Computed values

When an isolated pair of neutral Ga and Sr atoms (lowest electronic state found, relative to the separate atoms) is calculated with scalar-relativistic r²SCAN (remark: not checked against measurements), the interaction energy at a separation of 0.6 Å is 1058.3 eV, the interaction energy at a separation of 0.7 Å is 583.9 eV, the interaction energy at a separation of 0.8 Å is 342.4 eV, the interaction energy at a separation of 0.9 Å is 213.0 eV, the interaction energy at a separation of 1 Å is 138.3 eV and the interaction energy at a separation of 1.1 Å is 92.01 eV.
When a hydroxyl's H at interstitial H (charge -1; with two electrons trapped on metals) in non-crystalline In–Ga–Zn oxide with [In]:[Ga]:[Zn] = 3:1:2 is calculated with r2SCAN (remark: such values missed their lab check, which had only other elements; a learned potential made the glass; most sites may ionize in a larger cell; some sites aren't minima in HSE06; some sites include a lasting rearrangement of the glass; most sites are probably less stable than at charge +1), the site-averaged ²H NMR quadrupolar coupling magnitude C_Q (20 sites) is 0.251 MHz, the ²H nuclear quadrupole coupling constant C_Q (absolute value, minimum over 20 sites) is 0.144 MHz, the largest absolute ²H quadrupole coupling constant C_Q among 20 sites is 0.294 MHz, the 1σ scatter of absolute ²H C_Q values over 20 sites is 0.033 MHz, the unsigned quadrupolar coupling C_Q of the ²H nucleus, average of the 6 sites where its oxygen atom has bonds to 2 In and 1 Zn is 0.263 MHz and the unsigned quadrupolar coupling C_Q of the ²H nucleus, average of the 3 sites where its oxygen atom has bonds to 1 In and 1 Ga is 0.275 MHz.
When C2H5 adsorbed on Mo(110) is calculated with rev-vdW-DF2 (remark: this method missed its lab check), the reaction energy of formation from gaseous CH₄ and gaseous H₂ is 0.40 eV.
When the electron-impact fragmentation of SbF₂ gas into the cation SbF⁺ and the atomic anion F⁻ is calculated with r²SCAN-D4//ωB97X-D3(BJ) (remark: not checked against measurements), the Eth (thermochemical, 0 K) is 9.98 eV.
We ran HSE06 on H interstitial in 1:2:1 (In:Ga:Zn) amorphous In-Ga-Zn oxide (structure 2, 171 atoms per cell) (remark: a learned potential made the glass; the activation energy is too high, to judge by measurements) and found that its migration energy for long-range transport measured from the global-minimum site, charge state +1 is 1.28 eV.
We ran r2SCAN on an O atom (bonded to 3 Ga at 1.86 to 1.93 Å) in non-crystalline InGaZnO₄ formed by cooling at 3 kelvin per picosecond (undefected host, quenched structure no. 2) (remark: such values missed their lab check; a learned potential made the glass) and found that its ¹⁷O NMR quadrupolar coupling parameter C_Q is 6.36 MHz and its EFG tensor asymmetry is 0.18.
We ran harmonic transition-state theory on rev-vdW-DF2 on Al(CH₂CHCH₂)I₂(ads) → Al(CH₂CHCH₂)I(ads) + I(ads) on NiAl(110) with mixed Al/Ni termination (remark: this method missed its lab check on barriers) and found that its lg(k_rev/s⁻¹) at 300 °C, site-normalised, unit coverages is 10.4 and its log10 of the reactive sticking coefficient at 300 °C is 0.0.
We ran transition-state theory on ωB97M-V//r²SCAN+rVV10 on the reaction Si-H* + AlEt3 → Si-AlEt2* + C2H6 (ligand exchange on a hydrogen-ended surface) on Si(100)-2×1 with both atoms of every dimer capped by a single H (1.18 nm² surface cell) (remark: not checked against measurements) and found that its log10[k(100 °C)/s⁻¹], starting from the adsorbed state is -2.6, its log10[k(200 °C)/s⁻¹], starting from the adsorbed state is 0.6, its log10[k(300 °C)/s⁻¹], starting from the adsorbed state is 2.7 and its log10[k(400 °C)/s⁻¹], starting from the adsorbed state is 4.1.
We ran r2SCAN on an O atom (bonded to 3 In; 3.87 Å from the defect) at an O vacancy holding two H (charge 0; as two H on metals; the missing O was bonded to 4 In; nearest metals In at 2.1 Å, In at 2.2 Å, In at 2.7 Å, In at 3.0 Å and In at 3.5 Å) in indium zinc oxide (amorphous, 2 In per 1 Zn) (remark: such values missed their lab check; a learned potential made the glass; the structure isn't a minimum in HSE06) and found that its ¹⁷O NMR quadrupolar coupling parameter C_Q is 2.58 MHz and its EFG tensor asymmetry is 0.63.
When the coherent twin boundary on (111) in InP (F-43m) (a rotation twin, with 10×10²⁰ free holes per cm³) is calculated with HSE06 on r²SCAN geometries (remark: not checked against measurements; the cell has little or no gap), the fault energy per unit area is 8.3 mJ/m².
When the isolated neutral B–Cs diatomic system (lowest electronic state found, classical scattering, repulsive part of the potential, vs. center-of-mass energy) is calculated with scalar-relativistic LDA (remark: not checked against measurements; the basis may hold a barely bound electron too tightly), the momentum-transport cross section for collisions at 1000 eV is 0.735 Å² and the momentum-transport cross section for collisions at 3000 eV is 0.307 Å².
When the aqueous oxidation of the Si-Si bond of Si(OH)-Si under the dimer of a nine-atom cage cut from Si(100) and capped with H (a cluster model of silicon) by peracetic acid (3 further explicit waters, etchant at 1 mol/L, multistep oxidation) is calculated with ωB97M-V/SMD//B3LYP-D4 (remark: this method missed its lab check), the contribution of the gas-phase electronic energy to Δ‡G at T = 25 °C is 62.1 kJ mol⁻¹, the implicit-solvent correction to the activation free energy at 25 °C is -42.0 kJ mol⁻¹, the zero-point vibrational energy (ZPVE) contribution to the Gibbs energy of activation at 25 °C is -2.4 kJ mol⁻¹, the thermal enthalpy contribution to ΔG‡ at 25 °C is -2.5 kJ mol⁻¹ and the entropy correction (-TΔS) to the Gibbs activation energy at 25 °C is 63.2 kJ mol⁻¹.